Simulation summary

Q: What does WC give for Al3P2As (I-4m2, No. 119) (remark: doubtful)?
A: The mean electron effective mass is 0.32 electron masses.

Task: estimate the DFT-PBE result for Li2InFeO4 (I-4m2) (remark: doubtful: it includes the strain energy of another functional's geometry).
Answer: formation energy -1.6 eV per atom

Q: What does DFT-PBE give for ZrPtP2Cl2 (P2/m)?
A: The mean distance from the P site to its 4 nearest neighbours is 2.551 Å.

Q: What does DFT-PBEsol give for lonsdaleite-type elemental tin?
A: The shear modulus (Hill average) is 23.22 GPa, the Young's modulus (Hill average) is 59.06 GPa, the elastic constant C11 is 77.15 GPa, the elastic constant C12 is 30.02 GPa, the elastic constant C13 is 20.73 GPa and the elastic constant C33 is 90.34 GPa.
In the lab, Sn (I41/amd) shows a shear modulus of 18.4 GPa (cast). In the lab, Sn (tetragonal (white tin), I41/amd) shows a Young's modulus of 53 GPa.

Task: estimate the DFT-PBE result for HfZr6TiN8 (P2/m, No. 10).
Answer: density of states within about 0.4 eV of the Fermi level 0.339 states/eV per atom

Task: estimate the DFT-HSE06 result for Ga4P3Sb (Amm2, No. 38) (lattice fixed to that of Ga4P3As).
Answer: computed band gap 1.0 eV

Task: estimate the DFT-PBE result for Ti3Ta3Al2C4 (P3m1, No. 156) ((10-10) in-plane biaxial strain of +1%).
Answer: density of states within about 0.4 eV of the Fermi level 0.325 states/eV per atom, energy relative to the unstrained cell 2.858 meV/atom and mean in-plane stress, positive in tension 3.929 GPa

Task: estimate the DFT-PBEsol result for AuInS2 (P3m1, No. 156).
Answer: formation energy -0.2 eV per atom

Q: What does MACE-MPA-0 (machine-learned potential) give for ZnCdIn4O8 (F-43m)?
A: The formation energy is -1.6 eV per atom.

Q: What does rigid-ion Morse (force field) give for Ba2ZrTiO6 (P4/mmm, No. 123) ([110] axis strained uniaxially by +0.8%)?
A: The energy relative to the unstrained cell is 0.671 meV/atom and the uniaxial stress, positive in tension is 1.938 GPa.

Q: What does revPBE give for Cu3HgC (Pm-3m, No. 221)?
A: The density of states within about 0.2 eV of the Fermi level is 0.309 states/eV per atom.

Task: estimate the HSE06@PBE result for an isolated sheet of CaPb3I8 (biaxially strained in plane by +0.75%).
Answer: computed band gap 3.4 eV

Task: estimate the DFT-PBEsol result for NiSi2 (Fm-3m).
Answer: density of states within about 0.2 eV of the Fermi level 0.298 states/eV per atom and mean Fermi velocity 6.610 10⁵ m/s

Q: What does LAK give for an isolated sheet of gallium monosulfide?
A: The electron affinity is 3.5 eV.

Task: estimate the GFN1-xTB (tight binding) result for SiSn (P63mc, No. 186).
Answer: elastic constant C44 18.21 GPa, Poisson's ratio (Hill average) 0.349, Vickers hardness (empirical estimate) 3.232 GPa, longitudinal speed of sound in a polycrystal 4.560 km/s, transverse speed of sound in a polycrystal 2.198 km/s and elastic Debye temperature 243.7 K

Q: What does MACE-MPA-0 (machine-learned potential) give for tin monocarbide (P63/mmc, No. 194) (remark: doubtful: it relaxed to a cell whose proportions differ from the given one's by over 8%)?
A: The shear modulus (Hill average) is 49.45 GPa, the Young's modulus (Hill average) is 133.1 GPa, the elastic constant C11 is 256.6 GPa, the elastic constant C12 is 183.5 GPa, the elastic constant C13 is 92.46 GPa and the elastic constant C33 is 151.1 GPa.